DFT results

[DFT-r2SCAN] pyrite-type NiSe2 (Pa-3): Ni 3d electron count per atom (filled states) = 8.6, occupied Ni 3d band center relative to the valence band maximum = -2.80 eV, Se 4p electron count per atom (filled states) = 4.4, occupied Se 4p band center relative to the valence band maximum = -4.15 eV
[DFT-r2SCAN] BaLaAg5Al5 (Pmmm): elastic modulus c44 = 37.9 GPa, elastic modulus c55 = 46.7 GPa, elastic modulus c66 = 48.4 GPa
[r²SCAN+rVV10 shifted to the HSE06 gap] Rb2SnTe2S (P-1): RI (long-wavelength limit) = 2.16, ε∞ = 4.67, refractive index at 589 nm = 2.34, birefringence Δn at long wavelengths = 0.324, optical birefringence at 589 nm = 0.461, threshold energy for direct absorption of 1 per micrometer = 2.62 eV
[DFT-r2SCAN] Cs3AuGe4 (Pmmn): average QTAIM charge of Cs = 0.74 e, average QTAIM charge of Au = -0.72 e, average QTAIM charge of Ge = -0.38 e